Computed values

Li2HCl (space group R-3m), +1% uniaxial strain along [1-100] by MACE-MPA-0 (machine-learned potential) => volume 13.4 Å³/atom
LuTaO4 (space group P21/c) by PBE (remark: doubtful) => hole mass (harmonic mean over directions) 2.857 m_e
Ti₅NbN₆ (titanium niobium nitride) (space group P3̄m1) by MACE-MPA-0 (machine-learned potential) => elastic constant C44 195.1 GPa, Poisson's ratio (Hill average) 0.248, longitudinal speed of sound in a polycrystal 8.869 km/s, transverse speed of sound in a polycrystal 5.133 km/s, elastic Debye temperature 794.1 K
LiNbS₃ (lithium niobium sulfide) (space group R3c) by PBEsol => calculated band gap 0.79 eV
LaCu₂ intermetallic (space group P6/mmm) by PBEsol => density of states within about 0.2 eV of the Fermi level 0.606 states/eV per atom, mean Fermi velocity 5.442 10⁵ m/s
Pb₄MgSnTe₆ (lead magnesium tin telluride) (space group P3̄m1), using the Pb₄CdSnTe₆ cell parameters by MACE-MPA-0 (machine-learned potential) => elastic constant C44 28.90 GPa
GeSiO4 (space group P-6m2) by PBE0 => calculated band gap 7.00 eV
CdPbSSe (space group R3m), -0.8% biaxial strain in the (0001) plane by PBE => energy relative to the unstrained cell 0.936 meV/atom, mean in-plane stress, positive in tension -0.714 GPa
Ni₁₀Zn₃Si₃ (nickel zinc silicide) (space group Amm2) by MACE-MPA-0 (machine-learned potential) => bulk modulus 166 GPa
PbHgS₂ (lead mercury sulfide) (space group I4/mcm) by r²SCAN => mean electron mass 0.37 m_e
ordered In₀.₅Ga₀.₅Se, 2D form, biaxially strained in plane by -0.75% by optB86b-vdW (remark: doubtful) => electron affinity 4.33 eV
AlBNP (space group P3m1), -2% biaxial strain in the (0001) plane by PBEsol => hole mass (harmonic mean over directions) 0.391 m_e, energy relative to the unstrained cell 13.11 meV/atom, mean in-plane stress, positive in tension -9.450 GPa
InB5N6 (space group R32) by PET-MAD-S 1.6 (machine-learned potential) (remark: doubtful: it includes the strain energy of another functional's geometry) => energy of formation -0.83 eV/atom
zinc-blende aluminum arsenide, under +2.25% shear between [110] and [001] by r²SCAN => energy relative to the unstrained cell 2.121 meV/atom, shear stress 1.320 GPa
Ti4C3N (space group Pm-3m) by GFN1-xTB (tight binding) (remark: without LO-TO splitting) => top optical phonon 538 cm-1
Hf₂Nb₂TaC₅ (hafnium niobium tantalum carbide) (space group R3m) by SevenNet-l3i5 (machine-learned potential) => bulk modulus 278 GPa
Al₇Te₁₀ (aluminum telluride) (space group R32), +1% equibiaxial strain in (101̄0) by PBE+D3(BJ) (remark: doubtful: the k-points may have missed a band edge, or a crossing of bands) => calculated band gap 1.46 eV
Bi₂RuScO₆ (bismuth ruthenium scandium oxide) (space group P4/mmm), at 8 gigapascals by PBE => net moment 0.11 μB/atom
dipotassium sodium hexafluoroaluminate (space group Fm3̄m), -1.5% equibiaxial strain in (111) by LDA => calculated smallest direct gap 7.515 eV
La₂PbS₄ (lanthanum lead sulfide) (space group I4̄2d), -0.8% equibiaxial strain in (110) by PBEsol => volume 23.1 Å³/atom
InGaAl₂SbAs₃ (space group Pm), at 1 gigapascals by PBEsol => longest distance from Al to its first shell of neighbours 2.586 Å, change in volume -1.554 %
ordered InAs₀.₂₅Sb₀.₇₅ (space group P4̄m2) by PBEsol => shear modulus (Hill average) 21.55 GPa, Young's modulus (Hill average) 55.84 GPa, elastic constant C11 78.78 GPa, elastic constant C12 22.20 GPa, elastic constant C13 35.86 GPa, elastic constant C33 64.12 GPa
AgI (space group Fm-3m) by PET-OMat-S (machine-learned potential) => bulk modulus 35 GPa; vs measured: bulk modulus 26 GPa (B1, 298 K, high-pressure phase, extrapolated to zero pressure, Birch-Murnaghan fit with K0' assumed 5.4, high-pressure X-ray diffraction)
SrPbZr₂O₆ (strontium lead zirconium oxide) (space group Pmm2) by MACE-MPA-0 (machine-learned potential) => bulk modulus 127 GPa